Computed values

Compound; Symmetry; System; Method; Remark; Result
NH₂/NH-terminated β-Si₃N₄(0001) with 6.0 NH₂ nm⁻² and 6.0 NH nm⁻²; -; "O atom (in C2CoNO3; bonded to N) of the adsorbed product of the step Co(CO)3(NO) → Co(CO)2(NO)* + CO, surface coverage 0.67 nm⁻²"; r2SCAN on r2SCAN+rVV10 geometries; the product may have lower forms; ground-state q_Bader(O) -0.53 e
the gas-phase dissociative ionization e⁻ + YEt2(OH) → YEt(OH) + C2H5⁺ + 2 e⁻; -; -; ωB97M-V//ωB97X-D3(BJ); not checked against measurements; E_th (thermochemical, 0 K) 10.76 eV
In-Ga-Zn oxide (amorphous, 3:2:1 metal atomic ratio); -; "O atom (bonded to 2 In, 1 Ga and 1 Zn; 2.74 Å from the defect) at interstitial H (charge -1; as a hydroxyl; nearest metals Zn at 2.2 Å, Zn at 2.4 Å, Zn at 2.5 Å, In at 3.0 Å and In at 3.1 Å)"; HSE06 on r2SCAN geometries; "such values missed their lab check; a learned potential made the glass; the structure isn't a minimum in HSE06; it may ionize in a larger cell; metals trap two of the electrons, and in HSE06 such forms are almost never as stable as charge +1"; ¹⁷O quadrupole coupling C_Q (eQV_zz/h) 4.06 MHz
AlH2 adsorbed on Al-terminated Al3Ta(110) precovered with 17.9 Ta per nm²; -; 1.4 nm² cell; r2SCAN+rVV10//rev-vdW-DF2; "the same calculation in rev-vdW-DF2 missed its lab check on clean surfaces; an adsorbed state may be short-lived"; "formation energy relative to Al(s) and H₂(g) -2.53 eV; shift in adsorption energy vs. the clean surface (positive if weaker) -2.35 eV"
AlN; -; Mg_Al-Zn_Al associate, charge 0, spin 1, about Cs symmetry, nucleus: Zn with 4 N at 1.93 to 2.13 Å, part of the defect, 2.06 Å from the atom with the most spin; PBEsol on HSE06 geometries; -; "⁶⁷Zn quadrupolar coupling constant C_Q -31.4 MHz; spin density integrated over the atom's Voronoi cell 0.114 electrons"
gaseous Pt(CH3O)3F3; -; -; r2SCAN-D4//ωB97X-D3(BJ); "the singlet is spin-contaminated, so the true gap may be twice this; strong spin-orbit coupling is left out"; singlet energy relative to the triplet 9.1 kJ/mol
GaAs (F-43m) with B replacing 3.12% of the Ga atoms (6.9×10²⁰ cm⁻³); -; neutral dopants in a periodic supercell, undoped r2SCAN lattice parameters, without SOC; r2SCAN; not checked against measurements; "folding-corrected conduction band slope dE/dk relative to the undoped band's, at the energy one electron per dopant would fill up to 0.98; retained spectral weight (unfolded conduction band, at the level for 1 electron/dopant) 85 %; site-projected CB weight on B (at the filling level for 1 electron/dopant) 3.9 %; projected weight of the undoped conduction band on the atom to be replaced, at the level one electron per dopant would reach 1.9 %"
In-Ga-Zn oxide (amorphous, 1:3:6 metal atomic ratio); -; "Zn atom (bonded to 4 O; 1.91 Å from the defect) at an O vacancy (charge +2; the missing O was bonded to 2 Ga and 1 Zn; nearest metals Ga at 1.8 Å, Zn at 1.9 Å, Ga at 2.7 Å, In at 3.1 Å and Zn at 3.1 Å)"; HSE06 on r2SCAN geometries; "such values missed their lab check; a learned potential made the glass"; QCC C_Q for Zn-67 40.4 MHz
self-trapped holes (a peroxide at charge +2) in amorphous Ga-Zn oxide (Ga:Zn = 2:1); -; in a few-Å radius around an O site at the VB edge, original nearest neighbors Ga 1.82 Å, Zn 1.85 Å, Zn 1.91 Å; r2SCAN; "a learned potential made the glass; not checked against measurements, and a related check on crystals missed; one site in one model; the holes would rather be in the valence band"; "(+2/0) transition level below the conduction band 2.07 eV; (+2/0) transition level above the valence band -0.13 eV"
amorphous In-Ga oxide (In:Ga = 1:5); -; "In atom (with a share of the trapped electrons; neighbours O at 2.07, 2.18, 2.23 and 2.50 Å; nearest metal Ga at 2.60 Å; 3.67 Å from the defect) at interstitial H (charge -1; as a hydroxyl; nearest metals Ga at 2.6 Å, In at 2.7 Å, Ga at 2.8 Å, Ga at 2.9 Å and Ga at 3.2 Å)"; HSE06 on r2SCAN geometries; "such values missed their lab check, which had only other elements; a learned potential made the glass; metals trap two of the electrons, and in HSE06 such forms are almost never as stable as charge +1; includes a lasting rearrangement of the glass"; "¹¹⁵In quadrupolar coupling constant C_Q -428 MHz; asymmetry parameter η of the electric field gradient tensor 0.20"
Cl on O's site in amorphous In-Ga-Zn oxide (In:Ga:Zn = 2:1:2); -; at an O site originally bonded to Zn at 2.03 Å, Zn at 2.08 Å, In at 2.11 Å, In at 2.25 Å; r2SCAN; "a learned potential made the glass; not checked against measurements; one site in one model; a lower form exists; includes a lasting rearrangement of the glass"; Fermi level, counted upwards from the conduction band minimum, at which the ion takes two electrons and parts into a neutral O vacancy and a distant ion (charge +1) 0.96 eV
gas-phase ligand exchange between InHF₂ and SiH₄ to form InH₂F and SiH₃F; -; -; r2SCAN-D4//ωB97X-D3(BJ); not checked against measurements; enthalpy of reaction at 298 K -65.2 kJ/mol
aqueous [Cr(C2HO4)(H2O)4]²⁺; -; "octahedral, quartet, ligand bound by 2 carboxyl O, protonated at carboxyl O; ligand, in any protonation state: oxalate"; ωB97M-V/SMD//B3LYP-D4 with no outer waters; -; "partial charge on Cr from IAO population analysis 1.59 e; net IAO partial charge on the bound oxalate -0.45 e; ⟨q_IAO⟩ of the H₂O ligands 0.21 e; maximum hydrogen IAO charge 0.462 e; Cr spin population 2.93"
zircon (ZrSiO₄); -; Ca_Si center; r2SCAN; this charge state isn't settled; "local magnetic moment on the Ca atom in charge state +3, within its PAW sphere 0.00 μ_B; local magnetic moment on the Ca atom in charge state +1, within its PAW sphere 0.00 μ_B"
hydrogenated amorphous SiC with 42 atomic percent hydrogen (simulated as Si₄₀C₄₄H₆₀); -; reaction Si-C + H2S → Si-SH + H-C of one molecule with one Si-C bond, 1.89 Å bond (low-product choice), Si attacked with 4 C neighbours, leaving C with 1 H and 3 Si neighbours at 84°, 113° and 116° to the bond; rev-vdW-DF2 on r2SCAN+rVV10 geometries; "not checked against measurements; the glass is a bond-switching model"; energy of the unreacted molecule adjacent to the bond vs. the isolated molecule and guest-free glass 0.20 eV
aqueous-phase oxidation of the silicon–germanium bond in SiH₂(OH)-GeH₃ (a model cluster for SiGe) using H₂O₂ as the oxidant along with HCl; -; 3 extra explicit H2O, preassociated etchant at 1 mol/L, multistep oxidation; r2SCAN-D4/SMD//B3LYP-D4; this method missed its lab check; "Gibbs free energy of the reactant complex relative to the separated reactants at 25 °C 16.1 kJ/mol; first transition-state Gibbs energy referenced to infinitely separated reactants (silicon–oxygen bond formation and 2 hydrogen transfers, 25 °C) 47.2 kJ/mol; free energy of the adduct intermediate relative to the isolated reactants at 25 °C 39.3 kJ/mol; ΔG_TS2 relative to the separated reactants, concerted Ge-O formation, Si-Ge and O-O scission and 2 H transfers, 25 °C 40.6 kJ/mol; ΔG of the product complex vs. separated reactants (25 °C) -448.3 kJ/mol"
Y₂O₃ glass; -; one H2 molecule; PBE0-D3(BJ) on r2SCAN+rVV10 geometries; "not checked against measurements; a learned potential made the glass; for the intact gas, which may also react with the glass; in some cells counted from a lower form of the glass, or a lower path may be missing"; "median E_a for permeation (highest transition state on the easiest route through the glass vs. the free gas, n = 5 cells) 1.35 eV; median diffusion barrier over 5 cells (highest point on the lowest-barrier path through the glass, relative to the lowest-energy site) 1.47 eV"
m-ZrO₂; -; C_O-Si_Zr associate, charge +3, spin 1/2, on the O site with 3 Zr at a mean 2.09 Å, about C1 symmetry, nucleus: Si with 4 O at 1.71 to 1.84 Å and 1 C at 1.85 Å, part of the defect, 1.85 Å from the atom with the most spin; r2SCAN on HSE06 geometries; the isotropic part lacks core polarization; "²⁹Si isotropic hyperfine coupling constant -50.5 MHz; axial component b of the ²⁹Si hyperfine tensor (A∥ = a + 2b) -5.36 MHz"
clean InAs(110) slab; -; etch step CF3I(g) → CF3 (on 1 In) + I (on 1 As) (CF3I breaking its C-I bond), 1.57 nm² surface cell; r2SCAN+rVV10; not checked against measurements; "E_ads before reaction (negative = bound) -0.62 eV; reaction energy from the separated reactants to the product -0.65 eV"
amorphous InGaZnO4 with 6.9 OH per nm²; -; band of the O-H stretch of OH bonded to Ga (one mode per cell) at the reacting site before the step O-H* + O-ZnEt* → (O)2Zn* + C2H6 (earlier: ZnEt2 binds at O-H and loses Et as C2H6), 1.2 nm² cell; r2SCAN+rVV10; "such values missed their lab check in r2SCAN+rVV10; one small patch, and a learned potential made the glass"; "harmonic vibrational frequency 3812 cm-1; anharmonicity-corrected wavenumber (Morse model) 3626 cm-1; harmonic frequency of the deuterated isotopologue (D replacing H) 2775 cm-1"
lead-doped 4H-SiC (P6_3mc) with [Pb_Si] = 7.6×10²⁰ cm⁻³ (1.56% of that sublattice); -; neutral dopant in a periodic supercell, hexagonal site with 4 C neighbors, undoped r2SCAN lattice parameters, 3m site symmetry, without SOC; HSE06 on r2SCAN geometries; "this method missed its lab check; another form is close in energy, and other methods may prefer it"; calculated change in the gap between the host-like VBM and CBM on doping -0.017 eV
the gas-phase dissociative electron attachment e⁻ + YH(NMe2)2 → YH(NMe2) + NMe2⁻; -; -; ωB97M-V//ωB97X-D3(BJ); not checked against measurements; E_th (thermochemical, 0 K) 3.26 eV
AuAl₂; Fm3̄m, no. 225; Na_Al center; r2SCAN; not checked against measurements; heat of solution of sodium (references: bulk Na and bulk Al) 1.28 eV
GaP; -; O_P-Si_Ga associate, charge +1, spin 1/2, about Cs symmetry, nucleus: Ga with 4 P at 2.36 to 2.37 Å, 3.78 Å from the atom with the most spin, mean of 2 alike; HSE06; "this charge is never the stable one; the isotropic part lacks core polarization"; "⁶⁹Ga principal hyperfine coupling constant (smallest in magnitude) 68.6 MHz; ⁶⁹Ga principal hyperfine coupling constant (second largest in magnitude) 69.9 MHz; largest-magnitude principal value of the ⁶⁹Ga hyperfine tensor 80.2 MHz"
Zr-site co-substituted BaZrO₃ perovskite (1 Ga + 1 Ta, 8-f.u. cell); -; lowest-energy configuration found, zero stress, SG P4/m, pseudocubic a ≤ b ≤ c, single-domain, 0 K, strain held fixed; LDA; not checked against measurements; "ε_r along c between E = −1 and +1 MV/cm 46.0; ΔP_c at 1 MV/cm 3.98 μC/cm²; energy storage density at 1 MV/cm along c 1.97 J/cm³"
clean Cu(111) surface; -; "band of the bend of CH bonded to two C and Cu (the 7th highest in wavenumber of 8 such; 2 modes per cell) at the reacting site after the step RuCp2 → Ru(C5H5)* + C5H5*, cell area 0.9 nm²"; PBEsol; "such values missed their lab check in r2SCAN+rVV10; the product may have lower forms"; intensity-weighted harmonic frequency ΣI_iω_i/ΣI_i 706 cm-1
gaseous RhCl; -; name: rhodium monochloride; G0W0@ωB97X-D3(BJ)//ωB97X-D3(BJ); not checked against measurements; "ionisation energy of occupied level 1, counted from the highest, degenerate levels grouped 9.0 eV; ionisation energy of occupied level 2, counted from the highest, degenerate levels grouped 9.5 eV; ionisation energy of occupied level 3, counted from the highest, degenerate levels grouped 9.8 eV; ionisation energy of occupied level 4, counted from the highest, degenerate levels grouped 10.0 eV; ionisation energy of occupied level 5, counted from the highest, degenerate levels grouped 11.0 eV; ionisation energy of occupied level 6, counted from the highest, degenerate levels grouped 11.1 eV"
OH-terminated m-HfO₂(1̄11) (terminal OH: 2.3 nm⁻², bridging OH: 2.3 nm⁻²); -; "C atom (in C12H30HfN3; bonded to 2 H, N and C; one of 5 alike) of the adsorbed product of the step O-H* + Hf(NEt2)4 → O-Hf(NEt2)3* + HNEt2, surface coverage 0.76 nm⁻²"; PBEsol ΔSCF on r2SCAN+rVV10 geometries; "not checked against measurements; the product may have lower forms"; core-level C 1s binding-energy shift (relative to C bonded to 2 H, N and C in gaseous Hf(NEt2)4, a mean over 8 such atoms) -0.14 eV
freestanding (011)-oriented Hf₀.₅Zr₀.₅O₂ thin film 8 cation layers thick, cut from the ferroelectric orthorhombic Pca2_1 phase; -; polarized along c, alternating planes of hafnium and zirconium, 3 oxygen per 37 Å² of each face exchanged for 2 fluorine apiece; r2SCAN on r2SCAN+rVV10 geometries; not checked against measurements; electron potential energy in vacuum outside the positive polar surface minus that outside the negative one -0.36 eV
amorphous oxide of In and Ga in the atomic ratio 2:1; -; "Ga atom (neighbours O at 1.90, 1.93, 1.94 and 2.06 Å; H at 1.57 Å; nearest metal Ga at 3.04 Å; 1.57 Å from the defect) at an O vacancy holding one H (charge -1; as H on metal; the missing O was bonded to 1 In and 2 Ga; nearest metals In at 1.5 Å, Ga at 2.1 Å, Ga at 2.1 Å, In at 3.2 Å and Ga at 3.4 Å)"; LAK on r2SCAN geometries; "such values missed their lab check; a learned potential made the glass; the structure isn't a minimum in HSE06; it may ionize in a larger cell; metals trap two of the electrons, and in HSE06 such forms are almost never as stable as charge +1"; "⁷¹Ga C_Q -14.9 MHz; asymmetry parameter η of the electric field gradient tensor 0.36"
HfO2/SiO2 on Si(110); -; "Hf atom (bonded to 6 O at 2.03 to 2.27 Å; 2.2 Å from the defect's centre; 3.2 Å into the amorphous HfO2 from the SiO2/HfO2 interface nearest the channel's upper face) at an O vacancy (charge +2; 2.9 Å into the amorphous HfO2 from the SiO2/HfO2 interface nearest the channel's upper face) in a stack"; HSE06; "one small model of the interface; atoms move off their sites; the defect has rebonded away from its first site"; q_IAO(Hf) in the ground state 1.54 e
alpha-Al2O3; R-3c; Si on Al's site next to Zr on Al's site, charge 0, atom: O with 1 Si at 1.72 Å and 3 Al at 1.89 to 2.13 Å, 1.7 Å from the defect; HSE06 ΔSCF on r2SCAN geometries; such values missed their lab check; O 1s BE shift vs. pristine crystal 0.62 eV